Simulation summary

the reaction TiCpCl2* → TiCl2* + (Cp)* on Si-terminated C54-TiSi2(111) was studied in r2SCAN+rVV10//rev-vdW-DF2 (remark: this method puts whole depositions too far uphill; the surface itself rearranges), where its energy change of the surface reaction, each species adsorbed on its own equals 0.56 eV.
Within HSE06 ΔSCF on r2SCAN geometries, a Ga atom (neighbours O at 1.82, 1.85 and 1.88 Å; H at 1.69 Å; nearest metal In at 2.98 Å; 1.69 Å from the defect) at an O vacancy holding one H (charge -1; as H on metal; the missing O was bonded to 1 In and 2 Ga; nearest metals Ga at 1.8 Å, In at 2.1 Å, Ga at 2.7 Å, In at 3.2 Å and Zn at 3.3 Å) in amorphous In-Ga-Zn oxide (In:Ga:Zn = 2:1:1) (remark: not checked against measurements; a learned potential made the glass; it may ionize in a larger cell; metals trap two of the electrons, and in HSE06 such forms are almost never as stable as charge +1; includes a lasting rearrangement of the glass; without the cell's charged background, about 0.2 eV higher per unit of positive charge) is found to have a XPS chemical shift ΔEb of the Ga 2p level relative to its mean in the defect-free film of 0.31 eV.
One Ar atom in Si4O5N2 in non-crystalline form was studied in PBE0-D3(BJ) on r2SCAN+rVV10 geometries (remark: not checked against measurements; a learned potential made the glass), where its insertion energy at the most favorable site (from the gas phase, negative when bound, median across 5 cells) equals -0.04 eV.
C54 TiSi2(001) under a thin melt-quenched SiO2 layer (layer of 38 atoms per nm², mean of 2 samples, 157 Å² surface cell, with a the shortest axis and c the longest) was studied in r2SCAN (remark: not checked against measurements; a learned potential made the layer; the bare face reconstructs in this cell), where its share of surface-reflected electrons that conserve k∥ equals 0.39 and its electron interband reflection coefficient equals 0.50.
a pair of neutral Sc and Hf atoms in vacuum (lowest of the calculated electronic states) was studied in scalar-relativistic r2SCAN, where its highest occupied molecular orbital energy at a separation of 1.3 Å equals -2.80 eV, its highest occupied molecular orbital energy at a separation of 1.4 Å equals -2.66 eV, its highest occupied molecular orbital energy at a separation of 1.5 Å equals -2.70 eV, its highest occupied molecular orbital energy at a separation of 1.6 Å equals -2.54 eV, its highest occupied molecular orbital energy at a separation of 1.8 Å equals -2.67 eV and its highest occupied molecular orbital energy at a separation of 2 Å equals -2.86 eV.
the Ti_Ni defect 1.7 Å beneath the Ni/Si-terminated (111) surface of NiSi (cell edges b₀ < a₀ < c₀) was studied in rev-vdW-DF2, where its vertical position of Ti above the clean surface's outermost atoms equals -1.12 Å, its off-site displacement of Ti equals 0.67 Å, its Ti–Ni nearest-neighbour distance equals 2.47 Å, its Ti–Si nearest-neighbour distance equals 2.51 Å, its Bader charge on Ti equals 1.15 e and its maximum host-atom displacement equals 1.04 Å.
Within ωB97M-V//ωB97X-D3(BJ), gaseous BiF (name: bismuth monofluoride) (remark: not checked against measurements) is found to have a VIE of 8.38 eV, an IP_ad of 8.35 eV, a vertical electron affinity EA_v of 1.32 eV, an EA_adiab of 1.46 eV and an E(neutral) − E(anion) at the anion's equilibrium geometry of 1.48 eV.
A Zn atom (bonded to 5 O; to 4 O without the defect; 4.00 Å from the defect) at an O vacancy holding one H (charge -1; as H on metal; the missing O was bonded to 1 In, 1 Ga and 2 Zn; nearest metals In at 1.7 Å, In at 2.1 Å, Zn at 2.2 Å, Ga at 2.7 Å and Zn at 3.2 Å) in amorphous 1:1:2 indium-gallium-zinc oxide was studied in HSE06 on r2SCAN geometries (remark: such values missed their lab check; a learned potential made the glass; metals trap two of the electrons, and in HSE06 such forms are almost never as stable as charge +1; includes a lasting rearrangement of the glass), where its QCC C_Q for Zn-67 equals 34.0 MHz.
Within rev-vdW-DF2, SiClN(C(CH3)(NCH3))(CH3) adsorbed on Si-terminated MnP-type RhSi(011) (axes b < a < c) is found to have a shortest N–Si bond length between adsorbate and surface of 1.87 Å, a shortest Si–Rh bond length between adsorbate and surface of 2.30 Å, a d_max(C-N) within the adsorbate of 1.47 Å, an intra-adsorbate C–C bond length of 1.50 Å, an intramolecular N–Si bond length of the adsorbed species of 1.83 Å and an intramolecular Si–Cl bond length of the adsorbed species of 2.12 Å.
tetragonal (P42/nmc) Hf0.5Zr0.5O2 co-doped with Al on 12.5% and Ge on 6.25% of the cation sites, with compensating vacancies on 3.12% of the O sites (cell and ions relaxed to zero stress, single Hf13Zr13Al4Ge2O62 SQS cell) was studied in HSE06 on r2SCAN+rVV10 geometries (remark: not checked against measurements; the polar phase is strongly distorted; the tetragonal cell is distorted, and is tetragonal only on average), where its ΔE_HOMO relative to the polar Pca2_1 phase, aligned at the anions equals -0.04 eV and its conduction-band offset relative to the polar Pca21 phase (anion-aligned) equals 0.23 eV.
An In atom (bonded to 6 O at 2.12 to 2.30 Å) in In-Ga-O in the amorphous phase (In:Ga at. ratio 3:1) (non-defective cell, melt-quench realization 1) was studied in r2SCAN (remark: such values missed their lab check, which had only other elements; a learned potential made the glass), where its nuclear quadrupole interaction constant C_Q(¹¹⁵In) equals -120 MHz and its electric-field-gradient (EFG) asymmetry η equals 0.30.
A Zn atom (bonded to 4 O; 2.60 Å from the defect) at interstitial H (charge -1; as a hydroxyl; nearest metals Zn at 2.3 Å, Ga at 2.3 Å, Zn at 2.6 Å, Zn at 2.7 Å and In at 2.7 Å) in amorphous 4:2:3 indium-gallium-zinc oxide was studied in LAK on r2SCAN geometries (remark: such values missed their lab check; a learned potential made the glass; metals trap two of the electrons, and in HSE06 such forms are almost never as stable as charge +1), where its QCC C_Q for Zn-67 equals -26.0 MHz.
gaseous RuF3 (name: ruthenium trifluoride) was studied in ωB97M-V//ωB97X-D3(BJ), where its Eel(doublet) − Eel(quartet) equals 0.37 eV.
the gas-phase dissociation ZrMeCl2⁺ → ZrCl2⁺ + CH3 was studied in ωB97M-V//ωB97X-D3(BJ) (remark: not checked against measurements), where its energy change on dissociation at 0 K equals 3.06 eV.
A Cl atom (bonded to Si of the surface; one of 2 alike) of reacted Cl2 (split into 2 × Cl (on Si)) on Si(111) surface with each outermost Si atom capped by one H atom (areal coverage of 0.87 per square nanometer) was studied in r2SCAN+rVV10 (remark: other products may be lower), where its adsorbate–substrate bond distance d(Cl–Si) equals 2.11 Å and its height z (z = 0 at the top heavy atom of the adsorbate-free surface) equals 2.2 Å.
Within r2SCAN+rVV10, NH3 adsorbed on bare β-Si3N4(10-10) (coverage 0.76 per nm², intact) (remark: not checked against measurements) is found to have an Ead (negative values indicate attraction to the surface) of -2.19 eV.
cubic YRh3C (Pm-3m, No. 221) (r2SCAN-optimized geometry) was studied in LAK + Boltzmann transport with a constant relaxation time (remark: the same calculation in r2SCAN missed its lab check on Hall coefficients for a constant mean free path; the mean Hall coefficient's sign depends on the scattering that is assumed), where its ordinary Hall coefficient for ωcτ ≪ 1 at 295 K (RH < 0 for electrons) equals 36.0 ×10⁻¹⁰ m³/C.
P42/nmc-phase HfO2 with 6.25% Si on the cation sublattice, dopants filling neighbouring cation planes one by one, the planes normal to the c axis of the polar phase (fully relaxed Hf30Si2O64 supercell) was studied in r2SCAN+rVV10 (remark: not checked against measurements; the tetragonal cell is distorted, and is tetragonal only on average), where its pseudocubic short-axis length equals 5.020 Å, its second-longest pseudocubic lattice parameter equals 5.045 Å and its longest pseudocubic lattice parameter equals 5.191 Å.
Within LDA, Ho-doped polar orthorhombic Hf0.5Zr0.5O2 (Pca2₁) with Ho on 6.25% of cation sites and charge-compensating vacancies on 1.56% of O sites (cell and ions relaxed to zero stress, single Hf15Zr15Ho2O63 SQS cell) (remark: not checked against measurements) is found to have a polycrystalline bulk modulus in the Hill approximation of 225 GPa and a polycrystalline shear modulus in the Hill approximation of 105 GPa.
Ta substituting for Si at the Σ11 (113)[1-10] symmetric tilt grain boundary in fluorite CoSi2 (substituting for Si 2.4 Å from the boundary plane, one solute atom per 0.94 nm²) was studied in r2SCAN (remark: not checked against measurements), where its segregation energy E_seg (zero: solute substituting in bulk CoSi2, negative: bound) equals -0.22 eV.
the aqueous cleavage of the Si-N bond of Si(NH2)3-N(SiH3)2 (a cluster model of silicon nitride) by NH2OH (by its O) (3 further explicit waters, etchant at 1 mol/L, associative path) was studied in ωB97M-V/SMD//B3LYP-D4 (remark: this method missed its lab check), where its electronic energy of the adduct (third intermediate) referenced to the infinitely separated reactants equals -87.4 kJ/mol, its electronic energy of the fourth saddle point (Si–N dissociation step) relative to the separated-reactant asymptote equals -11.4 kJ/mol and its electronic energy of the exit-channel complex relative to the separated-reactant asymptote equals -88.4 kJ/mol.
Within LAK on r2SCAN geometries, an In atom (neighbours O at 2.05, 2.10 and 2.18 Å; H at 1.70 Å; nearest metal Zn at 2.99 Å; 1.7 Å from the defect) at an O vacancy holding two H (charge 0; as two H on metals; the missing O was bonded to 2 In and 1 Ga; nearest metals Ga at 1.9 Å, In at 2.3 Å, In at 2.3 Å, In at 3.5 Å and Zn at 4.0 Å) in InGaZnO4 in a low-density amorphous state at 4.75 g/cm³ (remark: such values missed their lab check, which had only other elements; a learned potential made the glass) is found to have a nuclear quadrupole interaction constant C_Q(¹¹⁵In) of -467 MHz and an electric-field-gradient (EFG) asymmetry η of 0.08.
Within detailed balance with unit sticking on RPBE//rev-vdW-DF2, SiF2 adsorbed on Si-terminated tetragonal MoSi2(112) (remark: the same calculation in rev-vdW-DF2 missed its lab check on binding energies) is found to have a log10 of the desorption rate constant in s⁻¹ at 200 °C of 3.8, a log10 of the desorption rate constant in s⁻¹ at 300 °C of 6.1 and a log10 of the desorption rate constant in s⁻¹ at 400 °C of 7.6.
The reaction Si3H8(g) → SiH(SiH3)2* + H* (dissociative adsorption; SiH(SiH3)2 goes to the Ge atom and H to the Si atom) at the two atoms of one dimer (bare Si and bare Ge) on Si(001)-(2×1):H surface, apart from the reacting sites (cell cross-section 2.36 nm² parallel to the surface) was studied in r2SCAN+rVV10 (remark: this method missed its lab check on barriers), where its activation barrier from the adsorbed state equals 0.29 eV, its TS energy vs. separated reactants equals -0.33 eV, its activation energy for the back reaction equals 2.09 eV and its energetic span δE, max(Ej − Ei) with state j after state i equals 0.29 eV.